DFT results

With HSE06 with spin-orbit coupling where it matters, over all directions, we obtain for Sr2Zn3O5 [Amm2] (carriers: both) an electron effective mass of 0.35 electron masses.
Calculations on monoclinic TcNiBi₂O₆ [C2/c] with r²SCAN+U yield a density of 8.85 g/cm³ and an energy above competing phases of 31 meV/atom.
With r²SCAN+rVV10, we obtain for monoclinic SnCdCu₂Se₃S [Cm] a density of 5.58 g/cm³, an energy above competing phases of 14 meV/atom and a cohesive energy of 3.49 eV/atom.
With r²SCAN+U, we obtain for trigonal CrGdTeO₆ [P3̄1c] a formation energy of -2.4 eV per atom.
With r²SCAN+rVV10, we obtain for monoclinic SnHg₃Ba₂ [Cm] a volume of 31 Å³ per atom.
Calculations on CuAlSnSe4 [I-4] with r²SCANh yield a volume of 25 Å³ per atom.
With r²SCAN+U, we obtain for Fe2Ti2O7 [P-1] a bulk modulus of 200 GPa.
With r2SCAN, we obtain for the orthorhombic Sn₂Sr₃O₇ (100) surface [Cmcm] a surface energy of 0.8 J/m².
Calculations on tetragonal Al₂SiSe [I4̄2d] (gap: own, wavelength: 589, thickness: 500) with r²SCAN with independent particles and r²SCANh's gap, at long wavelengths yield a long-wave refractive index by independent particles of 2.914 and a long-wave birefringence by independent particles of 0.045.
With r2SCAN, we obtain for monoclinic Pd₁₃Te₂ [C2/m] a formation energy of -0.1 eV per atom.
Calculations on Pt2NiGe [P4/mmm] with r2SCAN yield a volume of 14 Å³ per atom.
With r2SCAN, we obtain for rhombohedral Cu₄BaAs₂ [R3̄m] a density of 7.18 g/cm³, an energy above competing phases of 47 meV/atom, a cohesive energy of 3.73 eV/atom and a states at Fermi level of 0.22 per eV per atom.